{"formula": "Ge3As2P", "sg": "C2/m, No. 12", "xc": "PBEsol+D3(BJ)", "remark": "doubtful: it includes the strain energy of another functional's geometry", "formation energy [eV/atom]": 0.02}